Calculated properties

compound  symmetry  system  method  remark  result
the transition state in the aqueous oxidation of the Ge-H bond of GeH(GeH3)2-H (a cluster model of germanium) by H2O2 with H3O⁺  -  3 further explicit waters, etchant at 1 mol/L, its parts already together, one-step oxidation; at this point: Ge-O forms, H-O forms, Ge-H breaks, O-O breaks and H transfer  B3LYP-D4/C-PCM  -  internuclear distance of the scissile Ge–H bond to the leaving group 1.621 angstrom; magnitude of the imaginary frequency ν‡ 804 cm^-1; internuclear distance of the nascent Ge–O bond 3.038 angstrom; bond angle between the attacking and departing groups 11 °
2-atom molybdenum cluster supported on β-Si3N4(10-10) bearing 4.5 NH2 and 4.5 NH per square nanometre  -  unreacted with the surface  HSE06+D3(BJ)//r²SCAN+rVV10  the same calculation in r2SCAN+rVV10 missed its lab check; may include a change of the surface itself; the flat form isn't level  energy of the heaped or upright form less the flat-lying form -0.16 eV
amorphous In-Ga-Zn oxide (In:Ga:Zn = 1:1:2)  -  In atom (neighbours O at 2.06, 2.12, 2.14 and 2.37 Å; nearest metal Zn at 2.80 Å; 1.93 Å from the defect) with the most spin in its sphere at an O vacancy holding one H (charge 0; as H on metal; the missing O was bonded to 2 Ga and 1 Zn; nearest metals In at 1.9 Å, Zn at 2.2 Å, Ga at 2.7 Å, In at 3.0 Å and Ga at 3.1 Å)  LAK on r²SCAN geometries  not checked against measurements; a learned potential made the glass; it may ionize in a larger cell; the isotropic part lacks core polarization; this form is never the stable one in HSE06  isotropic ¹¹⁵In HFCC 4163 MHz; A_min(¹¹⁵In) (hyperfine principal value of smallest magnitude) 4076 MHz; ¹¹⁵In hyperfine interaction along the principal axis of second-strongest coupling 4083 MHz; principal hyperfine parameter Aii of ¹¹⁵In (largest in magnitude) 4331 MHz
hexagonal Ti (titanium)  P63/mmc  P solute atom at an Ti lattice site near the I2 SF on (0001)  r²SCAN  this method missed its lab check  Δγ per 1% of sites (dilute random solution estimate) -28.1 mJ/m²
a-In-Zn-O (cation ratio In:Zn = 2:1)  -  O atom (bonded to 3 In and 1 Zn at 2.05 to 2.25 Å), defect-free, quenched sample 2  LAK on r²SCAN geometries  such values missed their lab check; a learned potential made the glass  ¹⁷O quadrupolar coupling constant C_Q -1.40 MHz
gas-phase dissociative ionization e⁻ + Hf(NHMe)(OMe)3 → Hf(NHMe)(OMe)2⁺ + OCH3 + 2 e⁻  -  -  ωB97M-V//ωB97X-D3(BJ)  not checked against measurements  Eth (thermochemical, 0 K) 10.84 eV
wurtzite AlN  P63mc  N on Al's site, charge +1, spin 1/2, about Cs symmetry, nucleus: Al with 4 N at 1.86 to 2.11 Å, 3.12 Å from the atom with the most spin  HSE06  -  net unpaired spin inside the atomic Voronoi polyhedron 0.016 electrons; local s-channel spin population (PAW-sphere projection) 0.003 electrons; p-orbital spin population in the atom's PAW sphere 0.006 electrons; d contribution to the site's PAW-sphere spin magnetisation 0.002 electrons
low-cristobalite SiO2(101) with 4.9 single silanol groups per square nanometre  -  reaction Hf-O-H* + LaCp3 → Hf-O-La(C5H5)2* + CpH (next cycle's ligand exchange; following O-H* + HfCl4 → O-HfCl3* + HCl and then O-HfCl3* + H2O → O-HfCl2(OH)* + HCl and then O-HfCl2(OH)* + H2O → O-HfCl(OH)2* + HCl and then O-HfCl(OH)2* + H2O → O-Hf(OH)3* + HCl; the grafted Hf is bonded to one O and one OH of the surface), 1.63 nm² cell  transition-state theory on rev-vdW-DF2//r²SCAN+rVV10  r2SCAN+rVV10 missed its lab check on barriers; the products lie above the transition state  log10(k/s⁻¹) from the adsorbed state at 100 °C 6.1; log10(k/s⁻¹) from the adsorbed state at 200 °C 7.5; log10(k/s⁻¹) from the adsorbed state at 300 °C 8.4; log10(k/s⁻¹) from the adsorbed state at 400 °C 9.0
wet chemical oxidation of the Si-Ge bond in SiGe (cluster model SiH2(OH)-Ge(GeH3)3) by HO2⁻ in water  -  3 further explicit waters, etchant at 1 mol/L, multistep oxidation  r²SCAN-D4/SMD//B3LYP-D4  this method missed its lab check; ωB97M-V's barriers for Ge and SiGe are far above those from measured etch rates  free energy of activation ΔG_act (25 °C, max. rise from reactants or any prior minimum) 32.2 kJ mol⁻¹; log10 of the per-bond transition state theory rate in s⁻¹ at 25 °C in 1 M etchant 7.1
Ta at the (10-13)[1-210] symmetric tilt grain boundary in hcp Ru  -  substituting on the most open Ru site, one solute atom per 0.67 nm²  r²SCAN  this method missed its lab check  impurity segregation energy with respect to the substitutional position in bulk Ru (negative = attractive) -0.58 eV
InGaZnO4 in the amorphous state  -  O atom (of a hydroxyl; neighbours Ga at 1.95 Å (which has 4 O), In at 2.24 Å (6 O), In at 2.57 Å (5 O); H at 0.969 Å; 0.97 Å from the defect) at interstitial H (charge +1; as a hydroxyl; nearest metals Ga at 2.5 Å, In at 2.6 Å, In at 2.8 Å, Zn at 2.8 Å and Ga at 2.8 Å)  r²SCAN with a full core hole  such values missed their lab check; a learned potential made the glass  O K-edge XAS onset shift vs. the same atom in the defect-free structure 2.17 eV; O K-edge XAS centroid shift vs. the same atom in the defect-free structure 0.81 eV
SiO2 on Si0.5Ge0.5(001) strained to Si  -  Si dangling bond (backed by two Si and one Ge, a model of the Pb1 centre) near the interface, 1.0 Å into the Si0.5Ge0.5 from interface 1  HISS  one site in one model; shallow levels aren't counted  charge state with minimum formation energy at the Si0.5Ge0.5 VBM 0.00 e; thermodynamically stable charge state at EF = E_CBM in Si0.5Ge0.5 -1 e
monoclinic HfZrO4 (HZO)  Pc  silicon atom occupying a hafnium lattice site, polar orthorhombic phase, Hf and Zr in alternate (001) planes, charge -1, spin 1/2, about C1 symmetry, nucleus: Si with 3 O at 1.67 to 1.70 Å, part of the defect and with the most spin  DD-PBE0 on HSE06 geometries  -  net unpaired spin inside the atomic Voronoi polyhedron 0.596 electrons
zinc-blende AlAs  F-43m  interstitial Fe  r²SCAN with HSE06 band edges  a lower state may be missing  E_ZPL (hole capture, initial charge 0) 1.33 eV; lattice relaxation energy for hole capture by the 0 charge state 0.22 eV; average phonon energy for hole capture in charge state 0 39 meV; S (Huang–Rhys, lower bound) for h⁺ capture at q = 0 5.6; classical NMP hole-capture barrier (initial charge state 0) 1.39 eV; emission bandwidth at 300 K for hole capture by a center of charge 0 0.27 eV
the gas-phase dissociative ionization e⁻ + MoCl3(NEtMe) → MoCl2(NEtMe) + Cl⁺ + 2 e⁻  -  -  PBE0-D3(BJ)//ωB97X-D3(BJ)  not checked against measurements  Eth (thermochemical, 0 K) 16.41 eV
SiH3CH3_ads on tungsten (110)  -  -  rev-vdW-DF2  this method missed its lab check  adsorption energy (negative values indicate binding) -2.84 eV; formation energy relative to CH4(g), SiH4(g) and H2(g) -2.59 eV
CH2F2 on a clean silicon (100) surface, p(2×2) reconstruction with asymmetric (buckled) dimers  -  coverage 0.85 per nm², intact  HSE06-D3//r²SCAN+rVV10  the same calculation in r2SCAN+rVV10 missed its lab check  E_ads (negative for stable adsorption) -0.27 eV
formation of the OH⁻ fragment ion from gas-phase Rh(OH)2⁻ by neutral loss of Rh(OH)  -  -  ωB97M-V//ωB97X-D3(BJ)  not checked against measurements  0 K dissociation energy 3.46 eV
the gas-phase dissociative electron attachment e⁻ + AlMe(OAc) → Al(OAc) + CH3⁻  -  -  CCSD(T)//ωB97X-D3(BJ)  not checked against measurements  Eth (thermochemical, 0 K) 1.78 eV
clean Si(001)-2×1, strained by −3.0% in its plane  -  neutral C atom on Si's site, 2.22 nm² cell  r²SCAN+rVV10  its k-points omit Γ, so the gap may be too wide  highest occupied level of the slab (with C in the fourth atomic layer (under a dimer row), relative to vacuum) -5.26 eV; lowest unoccupied level of the slab (with C in the fourth atomic layer (under a dimer row), relative to vacuum) -4.61 eV; highest occupied level of the slab (with C in the sixth atomic layer, relative to vacuum) -5.28 eV; lowest unoccupied level of the slab (with C in the sixth atomic layer, relative to vacuum) -4.59 eV
ligand dissociation step on Al-terminated gamma-TiAl(110) (Al(N(CH3)2)(C2H5)* → Al(C2H5)* + N(CH3)2*)  -  -  harmonic transition-state theory on rev-vdW-DF2  this method missed its lab check on barriers  log10 kf(200 °C) in s⁻¹ 6.0; log10 kf(300 °C) in s⁻¹ 7.4; log10 kf(400 °C) in s⁻¹ 8.3; log10 of the backward rate constant in site⁻¹ s⁻¹ at 300 °C and unit coverages 8.6
copper adatom on tantalum (110)  -  -  r²SCAN+rVV10  this method missed its lab check on metal adatoms  Ead, free-atom reference (negative for exothermic adsorption) -4.114 eV
free-standing HfO2 slab (parent phase: tetragonal P42/nmc, orientation: (100), cation layers: 8)  -  indexed on a 3.6 × 3.6 × 5.2 Å cell, 1×2 cell, bare  r²SCAN+rVV10  not checked against measurements; it may have no barrier to the lower form; only metastable  eff. coordination no., cation layer 7 from the higher-vacuum-level side 6.5; eff. coordination no., cation layer 8 from the higher-vacuum-level side 5.6
the aqueous cleavage of the Si-O bond of Si(OH)2F-OSiH3 (a cluster model of SiO2) by HF  -  3 further explicit waters, etchant at 1 mol/L, associative path  ωB97M-V/C-PCM//B3LYP-D4  this method missed its lab check; in ωB97M-V/SMD it lies below a neighboring minimum, so is no barrier from that side  G(TS2) − G(separated reactants) for H transfer at 25 °C 36.0 kJ mol⁻¹